Computed values

| crystal | symmetry | case | method | E(ε) − E(0) [meV atom⁻¹] | average in-plane stress (σxx + σyy)/2 (tensile > 0) [GPa] |
|---|---|---|---|---|---|
| Cd2SeTe | P-4m2 | -1.6% (001) biaxial strain | bond-order (force field) | 2.424 | -0.839 |